rutile (titania), titanium-site nickel, charge -1, spin 1/2, about C2h symmetry, nucleus: O with 2 Ti at 1.87 Å and 1 Ni at 2.05 Å, 2.05 Å from the atom with the most spin, mean of 2 alike by HSE → principal ¹⁷O hyperfine value (smallest in size) -53.1 MHz, principal ¹⁷O hyperfine value (middle in size) -53.5 MHz, principal ¹⁷O hyperfine value (largest in size) -75.9 MHz, core-polarization part of the isotropic ¹⁷O hyperfine coupling 5.18 MHz
m-zirconium oxide, fluorine at an interstitial site neighboring zirconium-site titanium, charge -2, spin 1/2, about C1 symmetry, nucleus: O with 3 Zr at 2.13 to 2.20 Å and 1 Ti at 2.30 Å, 2.3 Å from the atom with the most spin by HSE → principal ¹⁷O hyperfine value (smallest in size) -0.23 MHz, principal ¹⁷O hyperfine value (middle in size) -0.46 MHz, principal ¹⁷O hyperfine value (largest in size) -4.97 MHz, core-polarization part of the isotropic ¹⁷O hyperfine coupling 0.42 MHz
α-Al2O3 (R-3c), C on O's site next to F on O's site, charge 0, spin 1/2, about C1 symmetry, nucleus: O with 4 Al at 1.82 to 1.98 Å, 2.78 Å from the atom with the most spin by HSE → principal ¹⁷O hyperfine value (smallest in size) -19.3 MHz, principal ¹⁷O hyperfine value (middle in size) -19.3 MHz, principal ¹⁷O hyperfine value (largest in size) -34.8 MHz, core-polarization part of the isotropic ¹⁷O hyperfine coupling 3.71 MHz
monoclinic hafnium dioxide, hafnium-site iridium, charge 0, spin 1/2, about C1 symmetry, nucleus: O with 1 Ir at 2.09 Å and 3 Hf at 2.17 to 2.29 Å, 2.09 Å from the atom with the most spin by HSE → principal ¹⁷O hyperfine value (smallest in size) -4.46 MHz, principal ¹⁷O hyperfine value (middle in size) -5.95 MHz, principal ¹⁷O hyperfine value (largest in size) -26.7 MHz, core-polarization part of the isotropic ¹⁷O hyperfine coupling 4.50 MHz
wurtzite zinc(II) oxide, zinc-site lead, charge +1, spin 1/2, about C3v symmetry, nucleus: O with 3 Zn at 2.00 to 2.01 Å and 1 Pb at 2.19 Å, 2.19 Å from the atom with the most spin, mean of 4 alike by HSE → principal ¹⁷O hyperfine value (smallest in size) -59.2 MHz, principal ¹⁷O hyperfine value (middle in size) -59.4 MHz, principal ¹⁷O hyperfine value (largest in size) -142 MHz, core-polarization part of the isotropic ¹⁷O hyperfine coupling 22.5 MHz
rutile GeO2 (P42/mnm), As on Ge's site next to a vacancy of Ge, charge -2, spin 1/2, about C1 symmetry, nucleus: O with 2 Ge at 1.77 Å, 2.79 Å from the atom with the most spin by HSE → principal ¹⁷O hyperfine value (smallest in size) -4.14 MHz, principal ¹⁷O hyperfine value (middle in size) -4.24 MHz, principal ¹⁷O hyperfine value (largest in size) -14.1 MHz, core-polarization part of the isotropic ¹⁷O hyperfine coupling 2.44 MHz
ordered Hf₀.₅Zr₀.₅O₂ (#7), hydrogen at an interstitial site neighboring hafnium-site tantalum, polar orthorhombic phase, Hf and Zr in alternate (001) planes, charge -1, spin 1/2, about C1 symmetry, nucleus: O with 1 Hf at 2.09 Å, 1 H at 2.10 Å, 2 Zr at 2.10 to 2.43 Å and 1 Ta at 2.20 Å, 2.2 Å from the atom with the most spin by HSE → principal ¹⁷O hyperfine value (smallest in size) 3.18 MHz, principal ¹⁷O hyperfine value (middle in size) 5.70 MHz, principal ¹⁷O hyperfine value (largest in size) -7.96 MHz, core-polarization part of the isotropic ¹⁷O hyperfine coupling 1.50 MHz
α-quartz silicon dioxide, oxygen-site sulfur neighboring silicon-site germanium, charge +1, spin 1/2, about C1 symmetry, nucleus: O with 2 Si at 1.62 Å, 3.31 Å from the atom with the most spin by HSE → principal ¹⁷O hyperfine value (smallest in size) -3.01 MHz, principal ¹⁷O hyperfine value (middle in size) -3.05 MHz, principal ¹⁷O hyperfine value (largest in size) -9.09 MHz, core-polarization part of the isotropic ¹⁷O hyperfine coupling 1.41 MHz
rutile stannic oxide (#136), tin-site rhenium, charge +2, spin 1/2, about D2h symmetry, nucleus: O with 3 Sn at 2.05 to 2.10 Å, 3.78 Å from the atom with the most spin, mean of 4 alike by HSE → principal ¹⁷O hyperfine value (smallest in size) -6.28 MHz, principal ¹⁷O hyperfine value (middle in size) -6.45 MHz, principal ¹⁷O hyperfine value (largest in size) -11.9 MHz, core-polarization part of the isotropic ¹⁷O hyperfine coupling 1.33 MHz
ZrSiO4 (I41/amd), N on O's site next to a vacancy of O, charge +2, spin 1/2, about Cs symmetry, nucleus: O with 1 Si at 1.63 Å and 2 Zr at 2.10 to 2.37 Å, 2.94 Å from the atom with the most spin, mean of 2 alike by HSE → principal ¹⁷O hyperfine value (smallest in size) -2.27 MHz, principal ¹⁷O hyperfine value (middle in size) -2.34 MHz, principal ¹⁷O hyperfine value (largest in size) -9.65 MHz, core-polarization part of the isotropic ¹⁷O hyperfine coupling 1.80 MHz
monoclinic gallia, gallium self-interstitial neighboring gallium-site magnesium, charge +1, spin 1/2, on the Ga site with 6 O at a mean 2.00 Å, about C1 symmetry, nucleus: O with 4 Ga at 1.91 to 2.19 Å, 2.92 Å from the atom with the most spin by HSE (remark: this charge is never the stable one) → principal ¹⁷O hyperfine value (smallest in size) -68.3 MHz, principal ¹⁷O hyperfine value (middle in size) -68.3 MHz, principal ¹⁷O hyperfine value (largest in size) -97.2 MHz, core-polarization part of the isotropic ¹⁷O hyperfine coupling 6.76 MHz